compound & system & functional & remark & potential energy referenced to the undisturbed surface and a distant projectile [eV] \\
\hline
bare W(100) & one impact of a neutral 15 eV He atom, incident along the normal, on a line that passes 1.16 Å from W at the top and 1.63 Å from W at the top, slab at 0 K, at the moment of the greatest force on the projectile & PBEsol on r2SCAN geometries & not checked against measurements; one trajectory, not a mean & 11.20 \\
F-Si(100)(2×1) with one Si-F bond on each dimer atom & one impact of a neutral 25 eV Ar atom, incident along the normal, on a line that passes 1.31 Å from Si 2.5 Å below the top and 0.63 Å from Si 3.9 Å below the top, slab at 0 K, at the moment of the greatest force on the projectile & RPBE on r2SCAN geometries & not checked against measurements; one trajectory, not a mean & 10.57 \\
clean (111)-oriented platinum surface & one impact of a neutral 6.8 eV Xe atom, 45° off-normal incidence, aimed along a line 0.44 Å from one top-layer Pt atom and 1.89 Å from another, substrate temperature 0 K, at the instant of maximum force on the projectile & RPBE on r2SCAN geometries & not checked against measurements; one trajectory, not a mean & 3.71 \\
(0001) facet of a graphite crystal & one impact of a neutral 14 eV Ar atom, 60° off-normal incidence, aimed along a line 1.38 Å from one top-layer C atom and 1.31 Å from another, substrate temperature 0 K, at the instant of maximum force on the projectile & RPBE on r2SCAN geometries & not checked against measurements; one trajectory, not a mean & 2.95 \\